First-principles data

At the DFT-PBEsol level, CoCuTe4 [P21/c] shows a minimum distance from Cu to its nearest neighbors of 2.642 Å and a longest Cu–neighbour distance in the first coordination sphere of 2.777 Å.